vdW-DF run on scandium carbide (Sc2C) in P-3m1, no. 164, Li_Sc defect, 1 in 18 (remark: doubtful: it includes the strain energy of another functional's geometry) finished: substitution energy E_sub = 1.25 eV